crystal; space group; system; method; remark; result
hafnium zirconate; Pc; substitutional La impurity at the Zr site complexed with an O vacancy (LaZr–VO), O site, CN = 1 Hf + 2 Zr, ⟨d⟩ = 2.11 Å, M = 0 μB (q = -1) and 1 μB (q = -2); HISS; one charge is never the lowest (negative U); "ΔQ in the one-dimensional configuration coordinate diagram (-1/-2) 2.29 amu^½ Å; ΔR_max between charge states -1 and -2 0.13 Å"
polar o-phase (Pca21) Hf0.5Zr0.5O2 (100) film with 6 layers of metal ions and vacuum on both sides; -; polar axis c, Hf and Zr in alternate planes, 1×2 cell, bare, doped with 1 Ce for Hf per 51 Å² cell, dopants in the outermost cation layer at the face with the lower vacuum level before doping; r²SCAN+rVV10; "not checked against measurements; the doped film is only metastable; includes a lasting rearrangement of the host"; "dopant solution energy per Ce atom, fluorite CeO2 consumed and monoclinic HfO2 released -0.267 eV per Ce; vacuum-level step of the doped film minus that of the undoped film (each as the originally higher-level face minus the other) 0.36 eV"
N absorbed interstitially just under the (100) surface of Cu; -; most favorable subsurface site in the top 2.15 Å for the most weakly adsorbed atom at a coverage of 5.1 N atoms per nm² (3 per supercell), the rest left on the surface; r²SCAN+rVV10 on rescaled rev-vdW-DF2 geometries; "the same calculation in rev-vdW-DF2 missed its lab check on pure metals; reference state: metastable, as a structure with two adatoms bonded lies lower"; energy with respect to surface-adsorbed N 0.97 eV
monoclinic zirconium oxide; P2_1/c; substitutional Cl impurity at the O site complexed with a substitutional Ta impurity at the Zr site (ClO–TaZr), charge +1, spin 1/2, on the O site with 3 Zr at a mean 2.09 Å, about C1 symmetry, nucleus: O with 1 Ta at 2.09 Å and 3 Zr at 2.17 to 2.26 Å, 2.09 Å from the atom with the most spin; HSE06; -; "oxygen-17 hyperfine interaction tensor eigenvalue closest to zero 1.57 MHz; ¹⁷O HFC principal value A_ii (second largest in magnitude) 2.03 MHz; largest-magnitude principal value of the ¹⁷O hyperfine tensor -9.02 MHz; core correction A_1c to the ¹⁷O Fermi-contact hyperfine coupling 1.35 MHz"
Al8SbAs7; F-43m; substitutional Ni impurity at the Al site (NiAl), ordered alloy, 16e, first shell of 3 As and 1 Sb at 2.49 Å on average, atoms exchanged with elemental reservoirs; r²SCAN with HSE06 band edges; not checked against measurements; "midgap formation energy 2.00 eV; q minimizing the formation energy E_f(q) at E_F = E_g/2 above the VBM -1 e"
Ir(111)-(2×2)-O (θ = 1/4, fcc sites); -; intact adsorbed SF4, adsorbed at an areal density of 0.98/nm²; r²SCAN on r²SCAN+rVV10 geometries; at best metastable, as a reacted form is lower; surface work function in the presence of the adsorbate 5.72 eV
rock-salt MgO with 2 Al for Mg and 1 Mg vacancy in 16 formula units; -; lowest arrangement found, stress-free, space group I4/mmm, pseudocubic axes a ≤ b ≤ c; PBEsol; the same calculation in PBEsol on the r2SCAN+rVV10 structure missed its lab check; "optical dielectric constant along the a axis 3.16; ε_∞ along b 3.14; ε^∞_cc 3.14"
rhombohedral lanthanum aluminum oxide; R-3c; interstitial N (N_i); DD-RSH-CAM; "a lower state may be missing; the guest may have taken a host atom's site; r2SCAN misplaces the host's 4f levels; the host's gap may be too wide; this method missed its lab check"; "(−1/−3) thermodynamic transition level above the valence band edge 5.22 eV; (−1/−3) thermodynamic transition level below the conduction band edge 1.19 eV"
amorphous mixed oxide of indium, gallium and zinc in the atomic proportions 3:2:1; -; "O atom (bonded to 3 In; 3.19 Å from the defect) at interstitial H (charge +1; as a hydroxyl; nearest metals Ga at 2.5 Å, In at 2.6 Å, Ga at 2.6 Å, In at 2.7 Å and In at 2.8 Å)"; r2SCAN; "such values missed their lab check; a learned potential made the glass"; "electric quadrupole coupling constant C_Q of the O-17 nucleus 4.96 MHz; quadrupolar asymmetry parameter η_Q 0.35"
4H-carborundum; P6_3mc; substitutional Be impurity at the Si site (BeSi), 4H polytype, charge -1, spin 1/2, on the hexagonal site of Si, about Cs symmetry, nucleus: Si with 4 C at 1.85 to 1.90 Å, 1.85 Å from the atom with the most spin, mean of 2 alike; r²SCAN on HSE06 geometries; -; ∫(ρ↑ − ρ↓) dV over the atom's Voronoi cell 0.003 electrons
Si(100)-2×1 surface saturated with H–Si–Si–NH2 dimers, all oriented the same way within a row; -; "C atom (in C2H6In; bonded to 3 H and In; one of 2 alike) of the adsorbed product of the step N-H* + InMe3 → N-InMe2* + CH4, adsorbed at an areal density of 0.85/nm²"; HSE06 ΔSCF on r²SCAN+rVV10 geometries; "not checked against measurements; the product may have lower forms"; C 1s core-electron binding energy shift (ΔCEBE) from C attached to 3 H and one In in gaseous Me3In -1.40 eV
wurtzite beryllia; -; V_Be-mediated Ga_Be diffusion, path: the lowest for long-range travel within one plane, charge -1; r2SCAN; not checked against measurements; migration energy 1.84 eV
zirconium monocarbide; Fm-3m; interstitial Co (Co_i); optB86b-vdW on r²SCAN geometries; not checked against measurements; solution energy of Co relative to bulk Co 5.14 eV
rutile germanium oxide; -; substitutional Cd impurity at the Ge site (CdGe); DD-RSH-CAM; the host's gap may be too wide; "(0/−1) thermodynamic transition level above the valence band edge 1.45 eV; (0/−1) thermodynamic transition level below the conduction band edge 3.74 eV; (−1/−2) thermodynamic transition level above the valence band edge 2.06 eV; (−1/−2) thermodynamic transition level below the conduction band edge 3.14 eV"
reaction Ru(PhEt)(chd)* → Ru(PhEt)* + chd* on Ru(10-15) precovered with 5.9 CO per nm²; -; 1.69 nm² cell, PhEt: ethylbenzene, chd: 1,3-cyclohexadiene; r²SCAN+rVV10//rev-vdW-DF2; "the same calculation in rev-vdW-DF2 missed its lab check on clean surfaces' barriers; a bond is so stretched that an adsorbate may be little more than its pieces; an adsorbate's ring lies on the surface, and has nearly left its metal; the barrier may be far too high, as the path may not begin at the reactant's lowest pose; the barrier may be far too high, as the top wasn't joined to the reactant; no saddle, as the path falls straight to the products"; E_max(proposed path) − E(adsorbed reactant) 0.90 eV
chlorinated α-Al2O3(0001), with 5.1 terminal Cl and 5.1 bridging OH per nm²; -; band of the antisymmetric Al-O stretch of OH bonded to three Al (7 modes per cell), simulation cell of 1.4 nm²; rev-vdW-DF2; -; d_avg of the bonds involved in the stretching mode 1.850 Å